First-principles data

a learned potential, harmonic, on a structure that the potential relaxed and DFT didn't gives AlAsO4 (I-4) a lowest optical phonon at Γ (negative if imaginary) by a learned potential of 143 cm⁻¹, a highest phonon at Γ without the LO shift by a learned potential of 1010 cm⁻¹, a lowest phonon among the waves that double the cell (negative if imaginary) by a learned potential of 34 cm⁻¹, a most imaginary phonon (negative, or 0 if there is none) by a learned potential of 0 cm⁻¹, a top of the phonon spectrum by a learned potential of 1069 cm⁻¹ and a mean phonon frequency by a learned potential of 479 cm⁻¹.

a learned potential, harmonic, on a structure that the potential relaxed and DFT didn't gives orthorhombic AlSbTeZn (Pmn2$_{1}$, No. 31) a lowest optical phonon at Γ (negative if imaginary) by a learned potential of 51 cm⁻¹, a highest phonon at Γ without the LO shift by a learned potential of 344 cm⁻¹, a lowest phonon among the waves that double the cell (negative if imaginary) by a learned potential of 33 cm⁻¹, a most imaginary phonon (negative, or 0 if there is none) by a learned potential of 0 cm⁻¹, a top of the phonon spectrum by a learned potential of 347 cm⁻¹ and a mean phonon frequency by a learned potential of 167 cm⁻¹.

a learned potential, harmonic, on a structure that the potential relaxed and DFT didn't gives AgMgF3 (R-3c) a lowest optical phonon at Γ (negative if imaginary) by a learned potential of -26 cm⁻¹, a highest phonon at Γ without the LO shift by a learned potential of 511 cm⁻¹, a lowest phonon among the waves that double the cell (negative if imaginary) by a learned potential of 49 cm⁻¹ and a top of the phonon spectrum by a learned potential of 585 cm⁻¹.